Computed values

Calculations on a sheet of Pt4S3Se3Te2 (Cm) (1 layer) with r2SCAN+D3(BJ) yield a mean NN distance of 2.486 Å, a thickness between the outermost atoms of 8.319 Å, a unit-cell parameter a of 3.705 Å and a b-axis lattice constant of 6.405 Å. With DFT (r2SCAN), we obtain for InLaMgSr(110) (P4mm) (8.4 Å film) a mean NN distance of 3.350 Å, a slab thickness between the outermost nuclei of 6.030 Å and a minimum interatomic distance of 3.257 Å.